First-principles data

hydroxylated monoclinic HfO2(-111), with 2.3 terminal OH and 2.3 bridging OH per nm², Hf atom (in Br2HHfO; bonded to O and 2 Br, and to 3 O of the surface) of the adsorbed product of the step O-HfBr3* + H2O → O-HfBr2(OH)* + HBr (earlier: HfBr4 binds at O-H and loses Br as HBr), coverage 0.76 per nm² by PBEsol ΔSCF on r2SCAN+rVV10 geometries (remark: its lab check passed, but had no case like this; its calibration, in a metal, may not carry over; the product may have lower forms; less sure for a transition metal in a compound) -> BE(Hf 4f7/2) relative to E_vac of the surface prior to adsorption (single-line experimental calibration) 21.39 eV